RPBE on PBEsol geometries run on cubic molybdenum in Im3̄m, cubic, interstitial hydrogen atom at a ⟨100⟩-type edge dislocation, Burgers vector ⟨100⟩, line along ⟨011⟩, glide plane (011), one defect per 8.9 Å of line (remark: the same calculation in r2SCAN missed its lab check in other metals) finished: binding energy to the dislocation (positive if they attract) = 1.05 eV
HISS run on alpha-aluminum(III) oxide, Taᵢ, net spin 2 μB at charge +1 and 1 μB at charge 0 (remark: from an extrapolated curve; such barriers missed their lab check, and real ones can be far lower) finished: classical capture barrier from the configuration-coordinate curves (electron capture at charge +1) = 0.04 eV
LAK ΔSCF on r2SCAN geometries run on amorphous HfO₂ sandwiched between Ti₃AlC(001) electrodes, added Al atom (bonded to 4 O at 1.74 to 1.81 Å; 2.9 Å into the amorphous HfO2 from the electrode's outer plane) at Al on Hf's site (2.9 Å into the amorphous HfO2 from the electrode's outer plane) in a stack (remark: atoms' shifts narrowly missed their lab check; one small model of the interface; includes a wider rearrangement of the stack; the stack's own moments are left out) finished: core-level Al 2p binding energy (from the Fermi level, calibrated to one measured line) = 75.64 eV
r2SCAN+rVV10//rev-vdW-DF2 run on reaction HCl* → Cl* + H* on Al/Cu-terminated η2-CuAl(001) (axes b < c < a) (remark: the same calculation in rev-vdW-DF2 missed its lab check) finished: activation barrier from the adsorbed reactant = 0.04 eV, energy of the transition state relative to the gas-phase reactant = -0.30 eV